With r2SCAN, we obtain for the (10-10) surface of Sc3RuRh2Ga3 [P-62m] (6.3 Å film) a mean NN distance of 2.598 Å, a distance between the top and bottom atomic planes of the slab of 4.526 Å and a separation of the closest pair of atoms of 2.531 Å. With r2SCAN, we obtain for the (100) surface plane of Ba5RhAu2 [Pbam, orthorhombic] (film 9.0 angstroms in thickness) a mean NN distance of 3.165 Å, a distance between the top and bottom atomic planes of the slab of 7.905 Å and a separation of the closest pair of atoms of 2.930 Å. Calculations on the (001) surface plane of Hf2N (dihafnium nitride) [Pnnm, orthorhombic] (film 6.4 angstroms in thickness) with r2SCAN yield a mean NN distance of 2.133 Å, a distance between the top and bottom atomic planes of the slab of 4.658 Å and a separation of the closest pair of atoms of 2.042 Å. Calculations on the (100) surface of MgNiP [P4/nmm] (11.3 Å film) with r2SCAN yield a mean NN distance of 2.376 Å, a distance between the top and bottom atomic planes of the slab of 9.616 Å and a separation of the closest pair of atoms of 2.208 Å. Calculations on the (0001) surface plane of PuCl3 (plutonium trichloride) [P63/m, hexagonal] (film 6.2 angstroms in thickness) with PBEsol yield a mean NN distance of 2.698 Å, a distance between the top and bottom atomic planes of the slab of 4.509 Å and a separation of the closest pair of atoms of 2.654 Å. Calculations on the (100) surface of Pt8Ni [I4/mmm] (12.3 Å film) with PBEsol yield a mean NN distance of 2.660 Å, a distance between the top and bottom atomic planes of the slab of 10.78 Å and a separation of the closest pair of atoms of 2.601 Å. With HSE06+D3, we obtain for a two-dimensional (2D) nanosheet of As2O3 (arsenic trioxide) [C2, monoclinic] (4L) a mean NN distance of 1.774 Å, a distance between the outermost atomic planes of 15.57 Å and a mean spacing of neighbouring layers of 4.647 Å. With PBEsol, we obtain for a (001) film of EuVO4 (about 11 Å thick, with Se for the outermost O) a mean NN distance of 1.948 Å, a distance between the outermost atomic planes of 11.70 Å and a nearest-neighbour separation between a substitutional atom and the host film of 2.463 Å. Calculations on a thin film exposing the (110) face of RhPdZnGa (ca. 8 Å thick, outermost gallium exchanged for aluminum) with PBEsol yield a mean NN distance of 2.550 Å, a distance between the outermost atomic planes of 6.750 Å and a nearest-neighbour separation between a substitutional atom and the host film of 2.580 Å. Calculations on the (10-10) surface plane of PdPtSb2 [P-3m1, trigonal] (film 10.7 angstroms in thickness) with r2SCAN yield a mean NN distance of 2.695 Å, a distance between the top and bottom atomic planes of the slab of 9.180 Å and a separation of the closest pair of atoms of 2.675 Å. With PBEsol, we obtain for a thin film exposing the (010) face of Sc6Au5Ag (roughly 7 Å in thickness, a {110} face of the cubic parent, outermost gold substituted with copper) a mean NN distance of 2.748 Å, a distance between the outermost atomic planes of 4.611 Å and a nearest-neighbour separation between a substitutional atom and the host film of 2.642 Å. Calculations on the (110) surface plane of BaCuMnSe3 [Cmcm, orthorhombic] (film 11.4 angstroms in thickness) with r2SCAN yield a mean NN distance of 2.557 Å, a distance between the top and bottom atomic planes of the slab of 10.81 Å and a separation of the closest pair of atoms of 2.297 Å. With r2SCAN, we obtain for the (100) surface plane of CoPtNi2 [I-4m2, tetragonal] (film 5.4 angstroms in thickness) a mean NN distance of 2.518 Å, a distance between the top and bottom atomic planes of the slab of 3.623 Å and a separation of the closest pair of atoms of 2.498 Å. With HSE06, we obtain for the (100) surface plane of MgCdS2 [P-4m2, tetragonal] (film 6.1 angstroms in thickness) a mean NN distance of 2.436 Å, a distance between the top and bottom atomic planes of the slab of 4.334 Å and a separation of the closest pair of atoms of 2.368 Å. Calculations on the (110) surface of Mn2CoSb [F-43m] (4.2 Å film) with PBEsol yield a mean NN distance of 2.540 Å, a distance between the top and bottom atomic planes of the slab of 3.160 Å and a separation of the closest pair of atoms of 2.486 Å. With HSE06, we obtain for the (010) surface plane of TiSi3C4 [Cm, monoclinic] (film 7.8 angstroms in thickness) a mean NN distance of 1.843 Å, a distance between the top and bottom atomic planes of the slab of 6.592 Å and a separation of the closest pair of atoms of 1.763 Å.